Calculations on Si2H6 adsorbed on a-Si<sub>3</sub>N<sub>4</sub> with 4.3 NH<sub>2</sub>/nm² and 4.3 NH/nm² (supercell area of 1.16 nm²) with rev-vdW-DF2//r2SCAN+rVV10 (remark: not checked against measurements; one patch of a glass that a learned potential made; the slab has a lower form) yield a molecular adsorption energy (negative if bound) of -0.46 eV.
Calculations on bis(ethylcyclopentadienyl)ruthenium adsorbed on a full inhibitor layer of CF3COOH (bound by CF3COOH → C2O2F3* + ½ H2; 5.6 per nm²) on TiN (100), bare (supercell area of 1.78 nm²) with optB88-vdW//r2SCAN+rVV10 (remark: not checked against measurements) yield a molecular adsorption energy (negative if bound) of -1.03 eV.
Calculations on RuO4 adsorbed on a full inhibitor layer of C6H6 (bound by C6H6 → C6H6*; 2.5 per nm²), less one molecule per cell, on clean (0001) surface of ruthenium (supercell area of 1.57 nm²) with optB88-vdW//r2SCAN+rVV10 (remark: not checked against measurements) yield a molecular adsorption energy (negative if bound) of -4.37 eV.
With r2SCAN+rVV10, we obtain for (ethylcyclopentadienyl)(pyrrolyl)ruthenium adsorbed on methylated amorphous SiO<sub>2</sub> as a model for SiOCH, with 2.8 Si–CH<sub>3</sub> nm⁻² and 1.4 OH nm⁻² (supercell area of 1.45 nm²) (remark: not checked against measurements; one patch of a glass that a learned potential made; the slab may have a lower form) a molecular adsorption energy (negative if bound) of -1.06 eV.
Calculations on MoCl5 adsorbed on a full inhibitor layer of HCOOH (bound by HCOOH → CHO2* + ½ H2; 7.4 per nm²) on clean (110) surface of tungsten (supercell area of 1.48 nm²) with r2SCAN+rVV10 (remark: not checked against measurements) yield a molecular adsorption energy (negative if bound) of -1.99 eV.
Calculations on aniline adsorbed on amorphous Ta2O5 with 4.7 OH per nm² (1.27 nm² cell) with r2SCAN+rVV10 (remark: not checked against measurements; one patch of a glass that a learned potential made; the slab has a lower form) yield a molecular adsorption energy (negative if bound) of -1.49 eV.
With r2SCAN+rVV10, we obtain for HfCl4 adsorbed on a full inhibitor layer of butylphosphonic acid (bound by BuPO3H2 → PC4H10O3* + ½ H2; 5.9 per nm²), less one molecule per cell, on clean (110) surface of molybdenum (supercell area of 1.54 nm²) (remark: not checked against measurements; the reference layer relaxed to a lower form) a molecular adsorption energy (negative if bound) of -0.40 eV.
With rev-vdW-DF2//r2SCAN+rVV10, we obtain for methanesulfonic acid adsorbed on amorphous HfO<sub>2</sub> with 6.7×10¹⁴ OH/cm² (supercell area of 1.19 nm²) (remark: not checked against measurements; one patch of a glass that a learned potential made) a molecular adsorption energy (negative if bound) of -1.04 eV.